Computed values

## amorphous gallium-zinc oxide (1:5 Ga:Zn), O atom (bonded to 1 Ga and 2 Zn; 2.30 Å from the defect) at interstitial H (charge -1; as H on metal; nearest metals Zn at 1.6 Å, Zn at 1.7 Å, Zn at 3.1 Å, Zn at 3.5 Å and Ga at 3.5 Å)
r2SCAN results
remark: such values missed their lab check; a learned potential made the glass; usually not the lowest form at this charge; includes a lasting rearrangement of the glass
electric quadrupole coupling constant C_Q of the O-17 nucleus: 3.89 MHz
EFG asymmetry parameter η: 0.14

## amorphous gallium-zinc oxide (5:1 Ga:Zn), O atom (bonded to 2 Ga and 1 Zn; 3.47 Å from the defect) at an O vacancy (charge 0; the missing O was bonded to 3 Ga; nearest metals Ga at 1.6 Å, Ga at 1.7 Å, Ga at 2.3 Å, Ga at 3.2 Å and Ga at 3.3 Å)
LAK on r2SCAN geometries results
remark: such values missed their lab check; a learned potential made the glass; includes a lasting rearrangement of the glass; the sign means little, as η is near 1
electric quadrupole coupling constant C_Q of the O-17 nucleus: -4.10 MHz

## amorphous Ga2O3, O atom (bonded to 3 Ga; 2.87 Å from the defect) at an O vacancy holding two H (charge 0; as two H on metals; the missing O was bonded to 3 Ga; nearest metals Ga at 1.7 Å, Ga at 2.1 Å, Ga at 2.9 Å, Ga at 3.2 Å and Ga at 3.5 Å)
HSE06 on r2SCAN geometries results
remark: such values missed their lab check; a learned potential made the glass
electric quadrupole coupling constant C_Q of the O-17 nucleus: 6.52 MHz

## amorphous In-Ga-Zn oxide (In:Ga:Zn = 1:1:2), O atom (bonded to 4 Zn at 1.93 to 2.06 Å), defect-free, quenched sample 8
r2SCAN results
remark: such values missed their lab check; a learned potential made the glass
electric quadrupole coupling constant C_Q of the O-17 nucleus: -2.64 MHz
EFG asymmetry parameter η: 0.82

## amorphous oxide with a metal composition of In:Ga:Zn = 3:2:1, O atom (bonded to 3 In and 2 Zn; 3.69 Å from the defect) at interstitial H (charge -1; as a hydroxyl; nearest metals Ga at 2.3 Å, Zn at 2.6 Å, In at 2.7 Å, Ga at 2.7 Å and Ga at 3.0 Å)
r2SCAN results
remark: such values missed their lab check; a learned potential made the glass; it may ionize in a larger cell; metals trap two of the electrons, and in HSE06 such forms are almost never as stable as charge +1; the sign means little, as η is near 1
electric quadrupole coupling constant C_Q of the O-17 nucleus: 1.20 MHz
EFG asymmetry parameter η: 0.92

## amorphous indium-gallium oxide (1:2 In:Ga), O atom (bonded to 2 In and 1 Ga; 2.93 Å from the defect) at interstitial H (charge -1; as a hydroxyl; nearest metals Ga at 2.4 Å, Ga at 2.5 Å, Ga at 2.8 Å, In at 2.9 Å and In at 3.2 Å)
LAK on r2SCAN geometries results
remark: such values missed their lab check; a learned potential made the glass; metals trap two of the electrons, and in HSE06 such forms are almost never as stable as charge +1; includes a lasting rearrangement of the glass
electric quadrupole coupling constant C_Q of the O-17 nucleus: 4.86 MHz

## amorphous indium-zinc oxide (1:3 In:Zn), O atom (bonded to 4 Zn; 2.65 Å from the defect) at interstitial H (charge -1; as a hydroxyl; nearest metals Zn at 2.5 Å, Zn at 2.6 Å, Zn at 2.7 Å, Zn at 2.7 Å and In at 2.9 Å)
LAK on r2SCAN geometries results
remark: such values missed their lab check; a learned potential made the glass; it may ionize in a larger cell; metals trap two of the electrons, and in HSE06 such forms are almost never as stable as charge +1; includes a lasting rearrangement of the glass
electric quadrupole coupling constant C_Q of the O-17 nucleus: 1.19 MHz

## amorphous indium-gallium oxide (3:1 In:Ga), O atom (bonded to 4 In; 2.72 Å from the defect) at an O vacancy holding one H (charge -1; as H on metal; the missing O was bonded to 4 In; nearest metals In at 2.0 Å, In at 2.3 Å, In at 2.3 Å, In at 2.3 Å and In at 3.6 Å)
HSE06 on r2SCAN geometries results
remark: such values missed their lab check; a learned potential made the glass; it may ionize in a larger cell; metals trap two of the electrons, and in HSE06 such forms are almost never as stable as charge +1; the sign means little, as η is near 1
electric quadrupole coupling constant C_Q of the O-17 nucleus: -2.33 MHz